First-principles data

Task: estimate the rev-vdW-DF2 result for CH₂OH(ads) on CO-precovered Mo(110) with a CO areal density of 7.1 × 10^14 cm⁻² (in-plane cell area 1.12 nm²).
Answer: closest C(ads)–Mo(surf) contact 2.26 Å, closest O(ads)–Mo(surf) contact 2.22 Å, longest intra-adsorbate C-H bond length 1.13 Å, r(C–O) within the adsorbate 1.46 Å and r(O–H) within the adsorbate 0.98 Å